MgAu₂SiS₄ in Pmn2₁ / DFT (PBE) / electron effective mass 0.54 m0
CSi₃ in R-3m / MACE-MPA-0 (machine-learned potential) / G_VRH 34.32 GPa / E_Hill 91.17 GPa / elastic tensor component C11 164.4 GPa / elastic tensor component C12 91.61 GPa / elastic tensor component C13 34.13 GPa / elastic tensor component C33 158.0 GPa
TaWC₂ in P4/mmm, (100) in-plane biaxial strain of +3.6% / LAK / D(E) averaged from about 0.2 eV below to about 0.2 eV above E_F 0.435 states/eV per atom / average Fermi velocity 7.606 10⁵ m/s
iron(III) niobate in Cmmm, ferromagnetic (010) planes stacked antiferromagnetically / LAK (remark: doubtful: it includes the strain energy of another functional's geometry) / ΔE relative to the FM-initialized calculation -7.33 meV per Fe atom